Computed values

Formula & Symmetry & Theory & Mean longitudinal polar phonon [meV] \\
\hline
Ag2GeTeO6 & R3 & r²SCAN & 48 \\
Sc₄N₂S₃ & C2/m & r²SCAN & 59 \\
HfGeTe4 & Cmc21 & r2SCAN+rVV10 and r2SCAN & 16 \\
ordered AgSn₀.₅Si₀.₅S₂ & Pmn2₁ & r²SCAN & 27 \\
Ca₆PdO₈ & Fm3̄m & r²SCAN & 63 \\
ordered BaSe₀.₅S₀.₅ & I4₁/amd & r2SCAN+rVV10 and r2SCAN & 26 \\
InVTe2O8 & P21/c & r2SCAN+rVV10 and r2SCAN & 51 \\
TlBiSe₂ (thallium bismuth selenide) & R3̄m & r2SCAN+rVV10 and r2SCAN & 18 \\
ZnGaAlSe₄ & I4̄ & r²SCAN & 32 \\
BaLu₂O₄ & Fd3̄m & r²SCAN & 61 \\
CsZr2(AsO4)3 & R-3c & r²SCAN & 62 \\
TiIrZnAl & F4̄3m & r²SCAN & 23 \\
orthorhombic strontium digermanide & - & r²SCAN & 17 \\
LaCuMgTe₃ & P2₁/m & r2SCAN+rVV10 and r2SCAN & 22 \\
CuBSeS & Cc & r²SCAN & 56 \\
Ga2Te5 & Cmc21 & r2SCAN+rVV10 and r2SCAN & 13 \\